DFT results

formula	space group	case	functional	remark	result
K₂Mg₂Si₂O₇	P3̄1m	-	DFT-PBEsol	-	cell volume per atom 11 Å³ per atom
Y₄AsP₂Se	P2/m	Te replacing Se, 1 in 4	r2SCAN+SOC	doubtful: it includes the strain energy of another functional's geometry	ΔE_sub 1.3 eV